DFT results

## β-Si3N4 (P63/m), Y on Si's site, net spin 1 μB at charge -2 and 0 μB at charge -3, in a metastable form at charge -2
HISS results
remark: one charge is never the lowest (negative U); this method missed its lab check
transition level above valence band (-2/-3): 5.59 eV
transition level below conduction band (-2/-3): 1.03 eV

## gas-phase negative ion formation via e⁻ + ZnH(NH<sub>2</sub>) → Zn(NH<sub>2</sub>)⁻ + H
B2GP-PLYP-D3(BJ)//ωB97X-D3(BJ) results
remark: not checked against measurements
thermochemical threshold energy at 0 K: 2.22 eV

## interstitial H in a non-crystalline In-Ga-Zn mixed oxide (In:Ga:Zn = 1:4:1 by moles of metal), N = 174 atoms, sample 6
r2SCAN + transition-state theory results
remark: a learned potential made the glass; the activation energy is too high, to judge by measurements
log10 of the defect's diffusivity in cm²/s (charge +1, at 100 °C): -20.5
log10 of the defect's diffusivity in cm²/s (charge +1, at 200 °C): -16.3
log10 of the defect's diffusivity in cm²/s (charge +1, at 300 °C): -13.6
log10 of the defect's diffusivity in cm²/s (charge +1, at 400 °C): -11.7

## gaseous AlH(SMe), name: hydrido(methanethiolato)aluminium
CCSD(T)//ωB97X-D3(BJ) results
remark: not checked against measurements
vertical ionization energy: 7.67 eV
adiabatic ionization energy: 6.91 eV
vertical electron affinity: 1.16 eV
adiabatic electron affinity: 1.56 eV
anion vertical detachment energy: 1.86 eV

## w-Al<sub>0.67</sub>Sc<sub>0.33</sub>N:B with B at 16.7% of cation sites, (0001) film, +2% biaxial strain, one Al<sub>24</sub>Sc<sub>16</sub>B<sub>8</sub>N<sub>48</sub> SQS, single-domain
PBEsol results
remark: not checked against measurements
elastic constant C11: 240 GPa
elastic constant C12: 124 GPa
elastic constant C13: 116 GPa
elastic constant C33: 152 GPa
elastic constant C44: 100 GPa

## step c-[CH<sub>2</sub>CH<sub>2</sub>CH<sub>2</sub>CH<sub>2</sub>CH](ad) → c-[CH<sub>2</sub>CH<sub>2</sub>CH<sub>2</sub>CHCH](ad) + H(ad) on the Si-terminated (011) facet of IrSi (b < a < c)
optB88-vdW//rev-vdW-DF2 results
remark: not checked against measurements
reaction energy (each species adsorbed separately): 0.42 eV

## the reaction MoO2Cl2* + Si* → MoO2Cl* + SiCl* on Mo(110) precovered with 16.9 Si per nm², 1.12 nm² cell
optB88-vdW//rev-vdW-DF2 results
remark: the same calculation in rev-vdW-DF2 missed its lab check on clean surfaces' barriers; the surface itself rearranges; the layer rearranges into a higher form than its reference, and a lower one may exist; a ligand has nearly left the adsorbed molecule
activation barrier from the separately adsorbed reactants: 0.83 eV

## CoAl (Pm-3m), F migration by the interstitial mechanism
PBEsol on rescaled r2SCAN geometries results
remark: not checked against measurements; run without spin, though r2SCAN would give the crystal moments
migration barrier for diffusion in three dimensions (without zero-point energy): 0.25 eV
migration barrier for diffusion in three dimensions (with zero-point energy from r2SCAN): 0.23 eV